bare Cu(111), tricarbonyl(trimethylenemethane)ruthenium adsorbed on a full inhibitor layer of butyltrihydroxysilane (bound by Si(nBu)(OH)3 → SiC4H11O3* + ½ H2; 5.4 per nm²), 1.48 nm² cell by r²SCAN+rVV10 (remark: not checked against measurements; the reference layer relaxed to a lower form) -> molecular ΔE_ads (negative for binding) -0.37 eV
amorphous SiO₂ with 4.1×10¹⁴ OH/cm², MoCl5 adsorbed on a full inhibitor layer of (dimethylamino)dimethyl(octyl)silane (bound by SiMe2(nOct)(NMe2) + H* → SiC10H23* + C2H7N; 2.8 per nm²), less one molecule per cell,, 1.45 nm² supercell by r²SCAN+rVV10 (remark: not checked against measurements; a better pose may have been missed; one patch of a glass that a learned potential made; the reference layer relaxed to a lower form; the slab has a lower form) -> molecular ΔE_ads (negative for binding) -0.67 eV
amorphous Al₂O₃ with 7.2×10¹⁴ OH/cm², H2 adsorbed on a full inhibitor layer of butyl(dimethylamino)dimethylsilane (bound by SiMe2(nBu)(NMe2) + H* → SiC6H15* + C2H7N; 2.7 per nm²), 1.11 nm² supercell by r²SCAN+rVV10 (remark: this method missed its lab check on layers' densities and losses; one patch of a glass that a learned potential made; the slab has a lower form) -> molecular ΔE_ads (negative for binding) -0.09 eV
bare NiAl(110), MoO2Cl2 adsorbed on a full inhibitor layer of butanethiol (bound by BuSH → C4H9S* + ½ H2; 6.5 per nm²), 0.92 nm² cell by optB88-vdW//r²SCAN+rVV10 (remark: not checked against measurements) -> molecular ΔE_ads (negative for binding) -0.69 eV
O-precovered Ru(0001) (θ = 0.25 ML, hcp hollows, 2×2 structure), MoCl5 adsorbed on a full inhibitor layer of aniline (bound by aniline → C6H6N* + ½ H2; 4.0 per nm²), 1.76 nm² supercell by r²SCAN+rVV10 (remark: not checked against measurements; the adsorbed precursor is ionized, so this holds only at about one per cell) -> molecular ΔE_ads (negative for binding) -1.67 eV
OH/H-terminated Si(100)-(2×1) (one of each per dimer, all OH on the same side of the dimer row), RuO4 adsorbed, 1.18 nm² supercell by rev-vdW-DF2//r²SCAN+rVV10 (remark: not checked against measurements; a lower, reacted state exists; an electron probably moves on adsorption) -> molecular ΔE_ads (negative for binding) -0.69 eV
β-Si3N4(0001) with 6.0 OH and 6.0 NH per nm², carrying the product of O-H* + Ru(dmpd)2 → O-Ru(dmpd)* + Hdmpd, H2 adsorbed, 1.50 nm² supercell by optB88-vdW//r²SCAN+rVV10 (remark: not checked against measurements; the precursor's own reaction is doubtful; the slab has a lower form) -> molecular ΔE_ads (negative for binding) -0.18 eV
TiN (100), bare, tricarbonyl(trimethylenemethane)ruthenium adsorbed on a full inhibitor layer of octylphosphonic acid (bound by OctPO3H2 → PC8H18O3* + ½ H2; 5.0 per nm²), 1.78 nm² supercell by r²SCAN+rVV10 (remark: not checked against measurements) -> molecular ΔE_ads (negative for binding) -0.51 eV